r2SCAN gives YScO3 in C2/m a total magnetic moment per atom of 0.00 μB per atom.
HSEsol predicts that BBeGaS<sub>4</sub> in I-4 has a total magnetic moment per atom of 0.00 μB per atom.